{"formula": "trigonal FeGaIrO6Sc", "sg": "P3m1, #156", "xc": "DFT (r2SCAN)", "volume per atom [Å3/atom]": 11}